First-principles data

Sn3AsS6 [P21/m] by r2SCAN+rVV10 -> formation energy -0.34 eV atom⁻¹